Task: estimate the DFT-r2SCAN result for Y₃Ga₅O₄ [C2, monoclinic].
Answer: formation enthalpy -1.70 eV/atom

Q: What does DFT-PBEsol give for Sr₂CuInO₃Se [P4/nmm, tetragonal]?
A: The formation enthalpy is -1.86 eV/atom.

Q: What does rVV10 give for ordered HfS₁.₅Se₀.₅ [Pm, monoclinic]?
A: The formation enthalpy is -1.59 eV/atom.

Task: estimate the BEEF-vdW result for Sr₃Cu₂AgAs₃ [R32, rhombohedral].
Answer: formation enthalpy -0.77 eV/atom

Task: estimate the DFT-PBEsol result for Ge₅SSe₂Te₂ [R3̄m, rhombohedral].
Answer: formation enthalpy -0.17 eV/atom

Q: What does DFT-r2SCAN give for BeZn₂S₂Se [I4̄m2, tetragonal]?
A: The formation enthalpy is -0.97 eV/atom.

Q: What does r2SCAN+D3(BJ) give for Cs₂Na₃LiAsP [Pm, monoclinic]?
A: The formation enthalpy is -0.51 eV/atom.

Task: estimate the DFT (LDA) result for LaBiO2Se [I4mm].
Answer: formation enthalpy -2.24 eV/atom

Task: estimate the AM05 result for Rb₂Te₅ [C2/m, monoclinic] (remark: doubtful: it includes the strain energy of another functional's geometry).
Answer: formation enthalpy -0.52 eV/atom

Task: estimate the DFT-r2SCAN result for ordered Hg₀.₂₅Zn₀.₇₅S [P3m1, trigonal].
Answer: formation enthalpy -0.78 eV/atom

Q: What does DFT (LDA) give for ordered Ga₀.₈₇₅Al₀.₁₂₅Te [P3m1, trigonal] (remark: doubtful: it includes the strain energy of another functional's geometry)?
A: The formation enthalpy is -0.29 eV/atom.

Q: What does DFT-r2SCAN give for BaO₄Br₂ [Ccce, orthorhombic]?
A: The formation enthalpy is -0.89 eV/atom.

Q: What does DFT-PBEsol give for Zr2N2O [I4/mmm]?
A: The formation enthalpy is -2.23 eV/atom.

Task: estimate the rVV10 result for HfRuNiSi₂ [I4̄m2, tetragonal].
Answer: formation enthalpy -0.61 eV/atom

Q: What does r2SCAN+SOC give for RhPtAl₂ [Fm3̄m, cubic]?
A: The formation enthalpy is -1.04 eV/atom.

Q: What does optB88-vdW give for AlGa₃N₃Sb [Cm, monoclinic] (remark: doubtful: it includes the strain energy of another functional's geometry)?
A: The formation enthalpy is -0.27 eV/atom.

Q: What does DFT-PBEsol give for KO₈ [F222, orthorhombic]?
A: The formation enthalpy is -0.39 eV/atom.

Q: What does DFT-PBEsol give for Cu₂CdSiS₂Se₂ [C2, monoclinic]?
A: The formation enthalpy is -0.46 eV/atom.

Task: estimate the DFT-r2SCAN result for BaAgSb [P6₃/mmc, hexagonal].
Answer: formation enthalpy -0.93 eV/atom

Task: estimate the DFT-PBEsol result for V₄Ir [C2/m, monoclinic].
Answer: formation enthalpy -0.32 eV/atom

Task: estimate the PET-OMat-S (machine-learned potential) result for Cd₂Mg₂STe₂Se [Amm2, orthorhombic].
Answer: formation enthalpy -0.80 eV/atom

Q: What does PET-OMAD-S (machine-learned potential) give for ordered Mg₀.₂Cd₀.₈S [I4̄m2, tetragonal]?
A: The formation enthalpy is -0.79 eV/atom.

Task: estimate the optB86b-vdW result for Sc₃AlAsS₃ [Immm, orthorhombic] (remark: doubtful: it includes the strain energy of another functional's geometry).
Answer: formation enthalpy -1.57 eV/atom

Q: What does DFT-r2SCAN give for Zr₄TiMoN₆ [P3m1, trigonal]?
A: The formation enthalpy is -1.62 eV/atom.

Q: What does DFT-r2SCAN give for TaCr7 [I4/mmm] (remark: doubtful: a missing or small moment may come from starting with too little spin, or none)?
A: The formation enthalpy is 0.28 eV/atom.

Task: estimate the DFT-HSE06 result for ordered LaSe₀.₇₅S₀.₂₅ [Pm3̄m, cubic] (remark: doubtful: it includes the strain energy of another functional's geometry).
Answer: formation enthalpy -2.22 eV/atom

Q: What does DFT-PBEsol give for Rb2KPdCl6 [I4/m]?
A: The formation enthalpy is -1.40 eV/atom.

Q: What does DFT-r2SCAN give for SrZn₂Ag₃ [P6/mmm, hexagonal]?
A: The formation enthalpy is -0.22 eV/atom.

Task: estimate the PET-OMat-S (machine-learned potential) result for MgGeAsP [I212121].
Answer: formation enthalpy -0.29 eV/atom

Task: estimate the SG4 result for Au₃InSb₂ [I4/mmm, tetragonal].
Answer: formation enthalpy -0.07 eV/atom

Q: What does DFT-PBEsol give for Ir₂Cu₃Al₃ [P6̄2m, hexagonal]?
A: The formation enthalpy is -0.41 eV/atom.

Task: estimate the mBEEF result for BaIrSnO₆ [P312, trigonal] (remark: not the ground state).
Answer: formation enthalpy -1.70 eV/atom